Computed values

Within PBEsol on HSE06 geometries, the model's only Si atom bonded to two N, one O and one Si in the Si in a stack of nitrided SiO2/Si(001) (remark: atoms' shifts narrowly missed their lab check; one small model of the interface; the frozen core made Si's shifts 12% too large in test molecules) is found to have an initial-state Si 2p binding-energy shift (relative to the mean line inside the Si) of 1.50 eV. Within GGA-PBEsol, the Si adatom on Si-terminated fluorite NiSi2(311) (ideal cut, lowest-energy termination) (remark: not checked against measurements; which defect holds an off-stoichiometry is unsure; this ideal face wouldn't be stable in equilibrium) is found to have an effective formation energy at 300 °C relative to the stoichiometric bulk crystal of -0.51 eV.